Calculated properties

According to LAK, a nanosheet of In5GaTe5Se (remark: doubtful: it includes the strain energy of another functional's geometry) has a mixing energy relative to isostructural In5GaSe6 and In5GaTe6 sheets of 16.48 meV/atom.

According to PET-OMat-S (machine-learned potential), a nanosheet of In5GaTe4Se2 has a mixing energy relative to isostructural In5GaSe6 and In5GaTe6 sheets of 2.145 meV/atom.